Q: What does r²SCAN give for ordered TiGe0.5Si1.5 (#59)?
A: The net magnetic moment μ is 0.00 μ_B/atom.

Q: What does r²SCAN give for NbAl35N36 (#156) (remark: the magnetic order is undecided)?
A: The net magnetic moment μ is 0.03 μ_B/atom.

Task: estimate the GGA-PBEsol result for MgAuZn2 (I4/mmm).
Answer: net magnetic moment μ 0.00 μ_B/atom

Task: estimate the r2SCAN+rVV10 result for CdCuF4 (#140) (remark: the magnetic order is undecided).
Answer: net magnetic moment μ 0.17 μ_B/atom

Q: What does r²SCAN give for Sn2Ag2Sr (#139)?
A: The net magnetic moment μ is 0.00 μ_B/atom.

Task: estimate the r²SCAN result for Zr2LuN3 (#164).
Answer: net magnetic moment μ 0.00 μ_B/atom

Task: estimate the r2SCAN+rVV10 result for CuLa2KSe4 (#63).
Answer: net magnetic moment μ 0.00 μ_B/atom

Q: What does r²SCAN give for ordered Ta0.75Nb0.25C (#65)?
A: The net magnetic moment μ is 0.00 μ_B/atom.

Task: estimate the r2SCAN+rVV10 result for PbTl4Te3 (#140).
Answer: net magnetic moment μ 0.00 μ_B/atom

Q: What does r²SCAN give for Ca4CN4 (#62)?
A: The net magnetic moment μ is 0.00 μ_B/atom.

Task: estimate the r²SCAN result for Au5Cu7 (#123).
Answer: net magnetic moment μ 0.00 μ_B/atom

Q: What does r²SCAN give for Sr8Pd23HfO32 (I-4m2)?
A: The net magnetic moment μ is 0.00 μ_B/atom.

Q: What does r2SCAN+U+rVV10 give for Sn2MnO6 (#136)?
A: The net magnetic moment μ is 0.33 μ_B/atom.

Task: estimate the HSE result for W8Cu4Y3SbO32 (#5).
Answer: net magnetic moment μ 0.00 μ_B/atom

Task: estimate the HSEsol result for Sn4MnCa7Se16 (#12) (remark: the magnetic order is undecided).
Answer: net magnetic moment μ 0.18 μ_B/atom

Task: estimate the r²SCAN result for Gd4Si3S12 (#14) (remark: the magnetic order is undecided).
Answer: net magnetic moment μ 0.74 μ_B/atom

Q: What does r2SCAN+rVV10 give for GaKSb4 (#62)?
A: The net magnetic moment μ is 0.00 μ_B/atom.

Task: estimate the r²SCAN result for Bi2Ag2La (#63).
Answer: net magnetic moment μ 0.00 μ_B/atom

Q: What does r²SCAN give for Be3Co4Ta (#123)?
A: The net magnetic moment μ is 0.00 μ_B/atom.

Q: What does r²SCAN give for Th4Si3S (#65)?
A: The net magnetic moment μ is 0.00 μ_B/atom.

Q: What does r2SCAN+rVV10 give for InTl3S2 (#12)?
A: The net magnetic moment μ is 0.00 μ_B/atom.

Q: What does r²SCAN give for LuRu3B2 (P6/mmm)?
A: The net magnetic moment μ is 0.00 μ_B/atom.

Task: estimate the r²SCAN result for ZrP2O6F2 (#164).
Answer: net magnetic moment μ 0.00 μ_B/atom

Task: estimate the r²SCAN result for Al72FeLa23 (#187) (remark: the magnetic order is undecided).
Answer: net magnetic moment μ 0.04 μ_B/atom

Q: What does r²SCAN give for Ti4C3 (Cmmm)?
A: The net magnetic moment μ is 0.00 μ_B/atom.

Q: What does r²SCAN give for Hf3N2 (#71)?
A: The net magnetic moment μ is 0.00 μ_B/atom.

Task: estimate the B3LYP result for Si7C (#215).
Answer: net magnetic moment μ 0.00 μ_B/atom

Task: estimate the r2SCAN+rVV10 result for K2Pt3Te4 (Fmmm).
Answer: net magnetic moment μ 0.00 μ_B/atom

Task: estimate the r2SCAN+rVV10 result for Bi2Ge3Se6 (#160).
Answer: net magnetic moment μ 0.00 μ_B/atom

Q: What does r²SCAN give for Cr2MnSe4 (#12)?
A: The net magnetic moment μ is 0.00 μ_B/atom.

Task: estimate the r²SCAN result for V2MoRe (Fm-3m).
Answer: net magnetic moment μ 0.00 μ_B/atom

Task: estimate the r²SCAN result for ordered Sc0.25In0.75N (#8).
Answer: net magnetic moment μ 0.00 μ_B/atom